Calculated properties

[r²SCAN] CuPSr in No. 194, neutral V_P, 24-site supercell: mean outward NN displacement Δr around the defect = 0.271 angstrom, maximum atomic displacement in the host lattice = 0.271 angstrom
[HSE06@PBE] (100)-oriented lithium thiogallate surface in No. 31, 5.7 Å thick film: electron affinity (EA) = 3.63 eV
[Stillinger-Weber (force field)] 4H-ZnS in P63mc, (10-10) surface, 6.7 Å film: surface energy γ = 1.03 J m-2
[WC] ordered Si₁.₅Ge₁.₅N₄ in No. 5: electron effective mass m* = 0.37 mₑ
[PBE+D3(BJ)] In₄SSeTe₂ in No. 6, ultrathin sheet, layer count 2 (remark: doubtful): electron affinity (EA) = 4.27 eV
[PBE] ordered W₀.₅Mo₀.₅O₂ in No. 8, ultrathin sheet, number of layers: 1: m_h* (harmonic average over directions) = 0.778 mₑ
[PBE] CoMn in Pm-3m: magnetization M = 1.99 μ_B/atom
[r²SCAN] (110)-oriented zinc-blende mercury selenide surface in No. 216, 13.0 Å thick film: electron affinity (EA) = 4.98 eV
[PBEsol] ordered GeS₀.₂₅Se₀.₇₅, P_S in a sheet, substituted fraction x = 1/4 (remark: doubtful): substitutional energy = 1.43 eV
[LDA] GeHfSi₃Ti₂Zr in No. 6 (remark: doubtful: it includes the strain energy of another functional's geometry): formation energy per atom = -0.84 eV atom⁻¹
[PBE] Mg2SeTe in P-6m2: unit-cell edge length a = 4.051 angstrom, c lattice constant = 6.696 angstrom, density ρ = 4.452 g/cm³, mean NN distance = 2.853 angstrom, mean separation ⟨d⟩ between selenium and its 6 closest neighbors = 2.829 angstrom
[rev-vdW-DF2] GeO₃Ti in No. 148: atomic volume = 14.1 Å3/atom
[LDA] ordered Sc₀.₅Ga₀.₅N in No. 166, Cd_Sc, substituted fraction x = 1/7 (remark: doubtful): net magnetic moment of the simulation cell (spin only) = 0.001 Bohr magnetons, largest local spin magnetic moment μ_spin = 0.000 Bohr magnetons
[rev-vdW-DF2] (001)-oriented CoNi surface in No. 227, 6.9 Å thick film (remark: doubtful: it includes the strain energy of another functional's geometry): surface energy γ = 2.74 J m-2
[PBEsol] gallium selenide, neutral Ga_Se in a sheet, 36-site supercell: thickness d from the bottommost to the topmost atom = 4.914 angstrom, mean outward NN displacement Δr around the defect = 0.187 angstrom, maximum atomic displacement in the host lattice = 0.216 angstrom
[HSE06+D3(BJ)-ATM] CdHgSTe in R3m, (11-20) surface, 4.5 Å film: calculated band gap = 2.31 eV